First-principles data

We ran transition-state theory on ωB97M-V//PBE0-D3(BJ) on the gas-phase reaction SnMe(NMe2)3 + H2O → SnMe(NMe2)2(OH) + HNMe2 (remark: not checked against measurements; the barrier from the reactants' complex may be much higher) and found that its log10 of the rate per molecule in s⁻¹ under 100 Pa of the co-reactant (200 °C) is 1.7, its log10 of the rate per molecule in s⁻¹ under 100 Pa of the co-reactant (300 °C) is 1.8 and its log10 of the rate per molecule in s⁻¹ under 100 Pa of the co-reactant (400 °C) is 1.9.